DFT results

crystal & symmetry & functional & lowest zone-center optical phonon frequency (negative if imaginary) [cm-1] \\
\hline
Cu$_2$InGaTe$_2$Se$_2$ & Fmm2 & SevenNet-l3i5 (machine-learned potential) & 51.28 \\
beta-bismuth arsenate & - & rev-vdW-DF2 & 80.14 \\